{"compound": "clean Mo(110)", "system": "reaction [CH2O]* + Mo(NtBu)2(NMe2)2 → NMe2* + [CH2O]Mo(NtBu)2(NMe2)* (Mo(NtBu)2(NMe2)2 = bis(tert-butylimido)bis(dimethylamido)molybdenum) at a full inhibitor layer of trimethoxy(propyl)silane (bound by Si(nPr)(OMe)3 → SiC5H13O2* + CH2O* + ½ H2; 2.0 per nm²), less one molecule per cell,, 1.54 nm² cell", "method": "r2SCAN+rVV10", "reacting Mo–O bond distance at the saddle point [Å]": 2.16, "shorter reacting Mo-N distance at the transition state [Å]": 2.31, "longer of the two reacting Mo-N distances at the TS [Å]": 2.96}
{"compound": "4H-silicon carbide", "space_group": "P6_3mc, #186", "system": "point defect Fe_Si, 4H polytype, charge -1, spin 5/2, on the hexagonal site of Si, about C3v symmetry, nucleus: C with 3 Si at 1.84 to 1.85 Å and 1 Fe at 2.01 Å, 2.01 Å from the atom with the most spin, mean of 3 alike", "method": "DD-PBE0 on HSE06 geometries", "¹³C Fermi contact term a [MHz]": 2.80, "¹³C anisotropic hyperfine parameter b (A∥ = a + 2b) [MHz]": 2.90, "local spin population from Voronoi analysis [electrons]": 0.159}